First-principles data

amorphous SiO2 with 4.1 OH per nm², carrying the product of O-H* + Ru(EtCp)(dmpd) → O-Ru(EtCp)* + Hdmpd, H2 adsorbed, 1.45 nm² supercell
functional: optB88-vdW//r2SCAN+rVV10
remark: not checked against measurements; one patch of a glass that a learned potential made; the precursor's own reaction is doubtful; the slab has a lower form
non-dissociative adsorption energy (negative if bound): -0.35 eV

Ta(HCl)(NH2)Cl(ads) → Ta(NH2)Cl(ads) + HCl(ads) on ε-TaN(10-11) (N termination)
functional: harmonic transition-state theory on r2SCAN+rVV10//rev-vdW-DF2
remark: the same calculation in rev-vdW-DF2 missed its lab check on barriers; a reactant or product has no intact minimum; further bonds break past the saddle
log10(k_f/s⁻¹) at 200 °C: 6.2
log10(k_f/s⁻¹) at 300 °C: 7.3
log10(k_f/s⁻¹) at 400 °C: 8.1

BuOH adsorbed on amorphous Al2O3 with 7.2 OH per nm², coverage 0.90 × 10¹⁴ cm⁻², molecular state
functional: r2SCAN+rVV10
remark: not checked against measurements; one small patch, and a learned potential made the glass; the surface is metastable, as it has a lower form
E_slab+ads − E_slab − E_ads,free: -1.32 eV

clean copper (111) surface, reaction C5H7O2* + H2 → Hacac + H* at a full inhibitor layer of acetylacetone (enol) (bound by Hacac → C5H7O2* + ½ H2; 2.7 per nm²), 1.48 nm² supercell
functional: RPBE//r2SCAN+rVV10
remark: r2SCAN+rVV10 missed its lab check on layers' densities and losses
transition-state energy referenced to the reactants at infinite separation: 0.67 eV
highest barrier measured from an on-path minimum: 0.25 eV
reaction energy before product desorption, relative to the separated reactants: 0.01 eV
net reaction energy with reactants and products at infinite separation: -1.29 eV
desorption energy of the gaseous by-product: -1.30 eV